An In atom (bonded to 5 O; to 6 O without the defect; 3.27 Å from the defect) at interstitial H (charge +1; as a hydroxyl; nearest metals In at 2.5 Å, In at 2.7 Å, In at 2.7 Å, In at 2.7 Å and Zn at 2.7 Å) in amorphous oxide with a metal composition of In:Ga:Zn = 2:2:1 was studied in r2SCAN meta-GGA (remark: not checked against measurements; a learned potential made the glass; includes a lasting rearrangement of the glass; without the cell's charged background, about 0.2 eV higher per unit of positive charge; with the core hole its sign may differ), where its initial-state In 1s binding-energy shift (relative to its element's mean in the defect-free film) equals 0.13 eV and its initial-state In 1s binding-energy shift (relative to the same atom without the defect) equals -0.06 eV.

An In atom (with a share of the trapped electrons; neighbours O at 2.07, 2.13 and 2.21 Å; nearest metal In at 2.84 Å; 1.78 Å from the defect) at an O vacancy holding one H (charge -1; as H on metal; the missing O was bonded to 2 In and 1 Zn; nearest metals In at 1.6 Å, In at 1.8 Å, Zn at 2.2 Å, Zn at 2.6 Å and In at 3.4 Å) in a-InGaZnO$_4$ (low density, 5.24 g/cc) was studied in r2SCAN meta-GGA (remark: not checked against measurements; a learned potential made the glass; metals trap two of the electrons, and in HSE06 such forms are almost never as stable as charge +1; without the cell's charged background, about 0.2 eV higher per unit of positive charge; with the core hole its sign may differ), where its initial-state In 1s binding-energy shift (relative to its element's mean in the defect-free film) equals 0.44 eV and its initial-state In 1s binding-energy shift (relative to the same atom without the defect) equals 0.05 eV.